Calculated properties

According to DFT (r2SCAN), HfMoAl [Amm2] has a nearest-neighbour Mo–Mo distance of 2.55 Å, a nearest-neighbour Al–Al distance of 2.58 Å, a closest Mo–Al contact distance of 2.59 Å and a closest Hf–Al contact distance of 3.04 Å.
According to DFT (r2SCAN), tetragonal LaMg9Pt2 [I4_1/amd] has a closest Mg–Pt contact distance of 2.77 Å, a nearest-neighbour Mg–Mg distance of 2.85 Å and a closest La–Mg contact distance of 3.62 Å.
According to DFT (r2SCAN), Mg5Ga6 [Cmmm] has a nearest-neighbour Ga–Ga distance of 2.40 Å and a closest Mg–Ga contact distance of 2.71 Å.
According to DFT (r2SCAN), monoclinic F8La2Sr [Cm] has a closest La–F contact distance of 2.41 Å and a closest Sr–F contact distance of 2.55 Å.